Q: What does PBEsol give for tetragonal La$_{2}$Sb (I4/mmm) ((001) biaxial strain, ε$_{∥}$ = +3.6%, ε$_{⊥}$ = 0)?
A: The DOS within ~0.2 eV of E$_{F}$ is 1.446 states/eV per atom, the strain energy per atom is 28.89 meV per atom and the average in-plane stress (σ$_{xx}$ + σ$_{yy}$)/2 (tensile > 0) is 3.817 GPa.

Task: estimate the PBEsol result for trigonal IrCa$_{6}$O (P-31m).
Answer: G$_{VRH}$ 8.50 GPa, Young's modulus E in the Hill approximation 22.81 GPa, stiffness matrix element C11 41.55 GPa, stiffness matrix element C12 12.04 GPa, stiffness matrix element C13 9.07 GPa and stiffness matrix element C33 78.92 GPa

Q: What does PBEsol give for orthorhombic GaIn$_{4}$PSb$_{4}$ (Imm2)?
A: The E$_{form}$ is -0.1 eV/atom.

Task: estimate the PBEsol result for monoclinic AlCsS$_{2}$ (C2/c) (uniaxial strain ε = -0.75% along [010]).
Answer: reciprocal of the direction-averaged inverse hole effective mass 1.850 m₀, strain energy per atom 0.125 meV per atom and longitudinal stress in uniaxial tension (+) or compression (−) -0.146 GPa